First-principles data

VMg2I6 (C2/m, #12), isolated sheet, layer count 2 | LDA | magnetic moment: 0.33 μB/atom
(110) PtRh4Mg5 surface (P4/mmm, #123), 8.7 Å thick film | r2SCAN+SOC | electron work function: 4.31 eV
Al5NP4 (I-4), neutral N-on-P antisite, 30-atom cell, from the pure elements | HSE06 | energy of formation: -0.05 eV
Pt3Nb2 (C2/m, #12), Fe(Pt) defect (next to 8 Nb and 4 Pt), 1-in-21 replacement | HSE06 | ΔE_sub: 3.01 eV
TiSi (Cmmm), Nb substituting for Ti, 1 in 16 | GGA-PBEsol | ΔE_sub: 0.43 eV
Nb5WMn4 (P4/mmm), (101) surface, 12.0 Å film | GGA-PBEsol | magnetic moment: 0.31 μB/atom
W2S3Se (P3m1, #156) | r2SCAN+rVV10 | computed widest DOS gap near the Fermi level E_F: 1.045 eV | computed energy of the lowest unoccupied state relative to the highest occupied state: 1.045 eV
(11-20) HgCd2SSe2 surface (P3m1, #156), 10.6 Å thick film | HSE06 | computed smallest direct gap: 1.752 eV
(101) Rh3ScY2 surface (P4/mmm, #123), 9.4 Å thick film | MS1 (remark: doubtful) | density of electronic states g(E) within roughly 0.2 eV on either side of the Fermi level: 0.527 states/eV per atom
Pd4Pt4WMo2Cr (Pmm2, #25) | GGA-PBEsol | density of electronic states g(E) within roughly 0.4 eV on either side of the Fermi level: 0.721 states/eV per atom | spin polarisation in the vicinity of the Fermi level: 11.62 % | maximum atom-resolved spin moment: 1.694 Bohr magnetons | alloy formation enthalpy from the Pmm2 parent compounds MoWPt2Pd2 and CrMoPt2Pd2: 0.112 meV per atom
(11-20) NiPdIr2 surface (R-3m, #166), 8.1 Å thick film | SOGGA | density of electronic states g(E) within roughly 0.2 eV on either side of the Fermi level: 1.617 states/eV per atom
Sn4AgAuPd2 (P2/m, #10), Au(Ag)^{0} defect, 32-atom supercell, elemental reference states | GGA-PBEsol | energy of formation: -0.44 eV
ZnNiIrTa (I-4m2, #119) | r²SCAN | density of electronic states g(E) within roughly 0.4 eV on either side of the Fermi level: 0.454 states/eV per atom
Zn2RbBO3Br2 (R32, #155), V(Br)^{0} defect, 36-atom simulation cell | r2SCAN+D3(BJ)-ATM | total magnetic moment per cell: 1 Bohr magnetons | maximum atom-resolved spin moment: 0.116 Bohr magnetons
(001) AlCr4Te8 surface (F-43m, #216), 11.1 Å thick film | HSE06 | computed band-gap energy: 0.00 eV
ReCoBa2O6 (Fm-3m, #225), Cd(Co) defect, 1-in-4 replacement | GGA-PBEsol (remark: not the ground state) | total magnetic moment per cell: 7 Bohr magnetons | maximum atom-resolved spin moment: 2.312 Bohr magnetons